HSE06 on r2SCAN geometries predicts that an In atom (bonded to 5 O; to 6 O without the defect; 2.58 Å from the defect) at interstitial H (charge -1; as a hydroxyl; nearest metals Zn at 2.3 Å, In at 2.6 Å, Zn at 2.9 Å, In at 2.9 Å and Ga at 2.9 Å) in amorphous InGaZnO4 of low density (5.53 g/cm³) (remark: such values missed their lab check, which had only other elements; a learned potential made the glass; metals trap two of the electrons, and in HSE06 such forms are almost never as stable as charge +1) has a quadrupole coupling C_Q of ¹¹⁵In of 146 MHz.